First-principles data

With BLYP, we obtain for the (001) face of GaYF$_{6}$ [#225] (8.1 Å thick film) an E$_{vac}$ − E$_{CBM}$ of 3.20 eV.
With vdW-DF-C09, we obtain for the (001) surface of NaGaAs [C2/m] (14.2 Å film) an E$_{vac}$ − E$_{CBM}$ of 2.27 eV.
With HSE06 hybrid DFT, we obtain for the (010) face of RbO$_{3}$ [#14] (11.3 Å thick film) (remark: doubtful: this k-mesh is coarse for a metal) an E$_{vac}$ − E$_{CBM}$ of 4.04 eV.
Calculations on the (010) surface of InAlBSb3 [Cm] (6.2 Å film) with DFT-LDA yield an E$_{vac}$ − E$_{CBM}$ of 4.80 eV.
With r2SCAN meta-GGA, we obtain for the (001) face of ordered Mg$_{0.2}$Cd$_{0.8}$O [#87] (6.9 Å thick film) an E$_{vac}$ − E$_{CBM}$ of 4.14 eV.
With HSEsol, we obtain for a freestanding sheet of Li$_{2}$H$_{6}$PtO$_{6}$ [#147] (2L) an E$_{vac}$ − E$_{CBM}$ of 0.82 eV.
Calculations on the (110) face of NH$_{4}$At [#215] (15.4 Å thick film) with HISS yield an E$_{vac}$ − E$_{CBM}$ of 2.16 eV.
Calculations on the (100) face of Hg$_{3}$STe$_{2}$ [#36] (6.7 Å thick film) with DFT-LDA yield an E$_{vac}$ − E$_{CBM}$ of 4.08 eV.
Calculations on the (110) face of AuY$_{2}$P$_{2}$O [#12] (3.8 Å thick film) with DFT (PBEsol) yield an E$_{vac}$ − E$_{CBM}$ of 4.33 eV.
With TASK, we obtain for a freestanding sheet of SbAsTe$_{3}$ [#62] (2L) an E$_{vac}$ − E$_{CBM}$ of 3.72 eV.
With r2SCAN+rVV10, we obtain for the (10$\bar{1}$1) face of TiCaO$_{3}$ [#148] (4.4 Å thick film) an E$_{vac}$ − E$_{CBM}$ of 1.23 eV.
With DFT-LDA, we obtain for the (100) surface of Rb2AgAuH6 [I4/mmm] (8.7 Å film) an E$_{vac}$ − E$_{CBM}$ of 2.34 eV.
With HSE06 hybrid DFT, we obtain for the (010) surface of InAl2NAs2 [Cm] (5.6 Å film) an E$_{vac}$ − E$_{CBM}$ of 4.17 eV.
With DFT (PBEsol), we obtain for the (10$\bar{1}$0) face of AgMgCl$_{3}$ [#162] (17.0 Å thick film) an E$_{vac}$ − E$_{CBM}$ of 4.03 eV.
With HSE06 hybrid DFT, we obtain for the (010) surface of Cr2O3 [Immm] (3.9 Å film) (remark: not the ground state) an E$_{vac}$ − E$_{CBM}$ of 3.02 eV. When Cr2O3 (R-3c) is measured, the electron affinity is 3.93 eV.
With HSE06 hybrid DFT, we obtain for the (010) face of GaCd$_{2}$AgSe$_{4}$ [#8] (8.4 Å thick film) an E$_{vac}$ − E$_{CBM}$ of 4.06 eV.
With MS2, we obtain for a freestanding sheet of AsSeCl [#11] (2L) an E$_{vac}$ − E$_{CBM}$ of 4.83 eV.
With optB86b-vdW, we obtain for the (100) surface of Bi2Se3 [P21/m] (7.2 Å film) an E$_{vac}$ − E$_{CBM}$ of 4.65 eV.
Calculations on a freestanding sheet of AsP [#166] (2L) with r2SCAN+D3(BJ) yield an E$_{vac}$ − E$_{CBM}$ of 4.45 eV.
With r2SCAN meta-GGA, we obtain for the (11$\bar{2}$0) face of CuCaAs [#187] (8.1 Å thick film) an E$_{vac}$ − E$_{CBM}$ of 3.48 eV.
With r2SCAN+SOC, we obtain for the (100) face of SnGe$_{4}$C [#119] (5.7 Å thick hydrogen-passivated film) an E$_{vac}$ − E$_{CBM}$ of 3.93 eV.
Calculations on the (010) face of PbK$_{2}$SeTe [#11] (6.8 Å thick film) with DFT (PBEsol) yield an E$_{vac}$ − E$_{CBM}$ of 2.10 eV.
Calculations on the (11$\bar{2}$0) face of TlAcSe$_{2}$ [#166] (13.5 Å thick film) with r2SCAN meta-GGA yield an E$_{vac}$ − E$_{CBM}$ of 2.25 eV.
With DFT (PBEsol), we obtain for the (100) face of ordered CuIn$_{0.5}$Al$_{0.5}$Te$_{2}$ [#82] (9.1 Å thick film) an E$_{vac}$ − E$_{CBM}$ of 3.89 eV.